| Formula | Space group | System | Theory | Remark | Result |
|---|---|---|---|---|---|
| CdSnO2 | P4mm | on the lattice of MgSnO2 | r2SCAN+D3(BJ) | - | hole effective mass (harmonic mean over directions) 1.718 mₑ |
| GeBiSbS₄ | R3m, rhombohedral | - | rev-vdW-DF2 | - | hole effective mass (harmonic mean over directions) 0.407 mₑ |
| m-hafnium oxide | - | +1.6% uniaxial strain along [010] | PBE | - | hole effective mass (harmonic mean over directions) 2.732 mₑ; E_strained − E_unstrained 2.420 meV atom⁻¹; applied uniaxial stress (σ > 0 for tension) 4.165 GPa |
| In₂GaAl₂N₅ | Cm, monoclinic | - | LDA | doubtful | hole effective mass (harmonic mean over directions) 0.428 mₑ |